Calculated properties

| crystal | symmetry | case | theory | remark | result |
|---|---|---|---|---|---|
| Al₂PtBa | No. 160 | (11-20) surface plane, d_slab = 6.5 Å | rMS-RPBEl | doubtful: it includes the strain energy of another functional's geometry | surface formation energy 0.81 J/m2 |
| Y₃PSe₂ | No. 164 | - | rMS-RPBEl | - | average DOS within approximately ±0.2 eV of the Fermi level 0.381 states/eV per atom |
| FeAl3Si2 | Pbcn | As substituting for Si, 1 in 8 | TASK | - | average DOS within approximately ±0.4 eV of the Fermi level 0.214 states/eV per atom |
| AlCrHfC | No. 187 | V_Hf[0], 32-atom simulation cell | HSE06 | - | average DOS within approximately ±0.4 eV of the Fermi level 0.300 states/eV per atom; spin polarization ratio near the Fermi energy -17.72 %; net spin magnetisation per cell 16 μ_B; maximum local spin moment 2.377 μ_B |
| Ga₃Ag₂Ba | No. 191 | - | r²SCAN | - | K_0 62 GPa |
| PtCoRh₂La₆ | No. 146 | Ag_Rh (next to 1 Co and 6 La), on 1 of 8 sublattice sites | PBEsol | - | average DOS within approximately ±0.4 eV of the Fermi level 0.776 states/eV per atom |
| B₃PAsSb | No. 8 | (010) surface plane, d_slab = 5.1 Å | HISS+SOC | - | electron affinity χ 5.73 eV |
| ordered PtS₀.₇₅Se₁.₂₅ | No. 6 | nanosheet, layer number N = 1 | HSE06+D3 | doubtful | ionisation energy 6.24 eV |
| Sn₄AuK₃ | No. 59 | V_Au[0], 32-atom simulation cell | r²SCAN | - | average nearest-neighbor outward relaxation at the defect site -0.013 Å; max. displacement of host atoms 0.146 Å |
| Al₃Nb₂ | No. 12 | - | r²SCAN | - | average DOS within approximately ±0.2 eV of the Fermi level 0.420 states/eV per atom |
| AlGa₅P₄As₂ | No. 8 | - | r²SCAN | - | direction-averaged hole mass m_h (harmonic mean) 0.219 m_0 |
| Ba4MgIn | P4/mmm | - | HSEsol+SOC | - | calculated VBM–CBM gap 0.00 eV |
| Rb2K2OBr2 | I4/mmm | (001) surface, 8.6 Å film | HISS | - | calculated VBM–CBM gap 2.85 eV |
| PbSi₅Ge₆ | No. 156 | P_Ge (site 2 of 6), on 1 of 18 sublattice sites | HSE06 | - | average DOS within approximately ±0.4 eV of the Fermi level 0.165 states/eV per atom |
| Cu₂Ni₃ | No. 166 | (10-11) surface plane, d_slab = 6.4 Å | PBEsol | - | WF 4.79 eV |
| Pd5In | R32 | - | r2SCAN+rVV10 | - | average DOS within approximately ±0.4 eV of the Fermi level 0.898 states/eV per atom |
| PtNiCo₈Pd₂Cu₄ | No. 139 | - | LDA | - | average DOS within approximately ±0.4 eV of the Fermi level 1.216 states/eV per atom; spin polarization ratio near the Fermi energy -63.14 %; maximum local spin moment 1.640 μ_B; mixing energy relative to Cu₂PdCo₄Ni and Cu₂PdCo₄Pt in the P4/mmm structure 0.853 meV per atom |
| Zn₁₀PdNi | No. 44 | - | r²SCAN | - | formation energy from the elements -0.18 eV atom⁻¹ |
| FeTiSi | No. 62 | V_Fe[0], 24-atom supercell, referenced to the pure elements | r²SCAN | - | E_f 1.72 eV |
| Sc₄C₂SbTe | No. 187 | (11-20) surface plane, d_slab = 8.6 Å | r²SCAN | - | surface formation energy 1.21 J/m2 |
| CoV₂BaO₈ | No. 147 | (10-10) surface plane, d_slab = 8.9 Å | r²SCAN | doubtful: the reference from which the result counts may be unsound | surface formation energy 0.57 J/m2 |
| TiHfSiGeO₈ | No. 44 | - | DD-RSH-CAM | - | calculated VBM–CBM gap 4.76 eV |
| TaTe4 | C2/c | Co substituting for Ta, 1 in 6 | LDA | doubtful: it includes the strain energy of another functional's geometry | substitutional energy 2.50 eV |
| Rh₃Cr | No. 221 | (111) surface plane, d_slab = 4.3 Å | r2SCAN+rVV10 | doubtful | average DOS within approximately ±0.2 eV of the Fermi level 1.166 states/eV per atom; spin polarization ratio near the Fermi energy 50.33 %; maximum local spin moment 3.246 μ_B |